{"compound": "copper(II) tantalate", "space_group": "Pmmm", "method": "r²SCAN+U", "number of electrons in occupied 3d states per Cu atom": 9.2, "DOS-weighted average of E − E_VBM over occupied Cu 3d states [eV]": -3.40, "number of electrons in occupied 5d states per Ta atom": 2.3, "DOS-weighted average of E − E_VBM over occupied Ta 5d states [eV]": -4.01, "number of electrons in occupied 2p states per O atom": 4.9, "DOS-weighted average of E − E_VBM over occupied O 2p states [eV]": -2.72}
{"compound": "C6H5Cu2N5", "space_group": "P2_1/c", "method": "r²SCAN+rVV10", "number of electrons in occupied 3d states per Cu atom": 9.6, "DOS-weighted average of E − E_VBM over occupied Cu 3d states [eV]": -1.55, "number of electrons in occupied 2p states per C atom": 2.5, "DOS-weighted average of E − E_VBM over occupied C 2p states [eV]": -5.69, "number of electrons in occupied 2p states per N atom": 3.6, "DOS-weighted average of E − E_VBM over occupied N 2p states [eV]": -5.42}
{"compound": "C3N3Sn2Ti8", "space_group": "P-3m1", "method": "r²SCAN", "number of electrons in occupied 2p states per C atom": 3.3, "normalized first moment of the occupied C 2p projected density of states about E_F [eV]": -3.55, "number of electrons in occupied 2p states per N atom": 4.2, "normalized first moment of the occupied N 2p projected density of states about E_F [eV]": -5.56}
{"compound": "phosphorus(III) chloride", "space_group": "Pnma", "method": "r²SCAN+rVV10", "number of electrons in occupied 3p states per P atom": 2.5, "number of electrons in occupied 3p states per Cl atom": 5.3, "DOS-weighted average of E − E_VBM over occupied Cl 3p states [eV]": -2.73}
{"compound": "BaCuMg2Se4", "space_group": "Cmcm", "method": "r²SCAN", "number of electrons in occupied 5p states per Ba atom": 6.0, "normalized first moment of the occupied Ba 5p projected density of states about E_F [eV]": -12.57, "number of electrons in occupied 3d states per Cu atom": 9.6, "normalized first moment of the occupied Cu 3d projected density of states about E_F [eV]": -2.29, "number of electrons in occupied 4p states per Se atom": 5.2, "normalized first moment of the occupied Se 4p projected density of states about E_F [eV]": -2.16}
{"compound": "C10H20N2O2", "space_group": "P-1", "method": "r²SCAN+rVV10", "number of electrons in occupied 2p states per C atom": 2.9, "DOS-weighted average of E − E_VBM over occupied C 2p states [eV]": -4.22, "number of electrons in occupied 1s states per H atom": 0.7, "DOS-weighted average of E − E_VBM over occupied H 1s states [eV]": -4.77, "number of electrons in occupied 2p states per O atom": 4.7, "DOS-weighted average of E − E_VBM over occupied O 2p states [eV]": -2.62}
{"compound": "CeO6Tl2U", "space_group": "Fm-3m", "method": "r²SCAN", "number of electrons in occupied 6s states per Tl atom": 1.8, "DOS-weighted average of E − E_VBM over occupied Tl 6s states [eV]": -2.92, "number of electrons in occupied 6p states per Tl atom": 0.5, "DOS-weighted average of E − E_VBM over occupied Tl 6p states [eV]": -2.75, "number of electrons in occupied 5d states per Ce atom": 1.4, "DOS-weighted average of E − E_VBM over occupied Ce 5d states [eV]": -3.35}
{"compound": "AuCu6Ni", "space_group": "P4/mmm", "method": "r²SCAN", "number of electrons in occupied 3d states per Ni atom": 9.0, "normalized first moment of the occupied Ni 3d projected density of states about E_F [eV]": -1.32, "number of electrons in occupied 3d states per Cu atom": 9.8, "normalized first moment of the occupied Cu 3d projected density of states about E_F [eV]": -2.75, "number of electrons in occupied 5d states per Au atom": 9.7, "normalized first moment of the occupied Au 5d projected density of states about E_F [eV]": -5.21}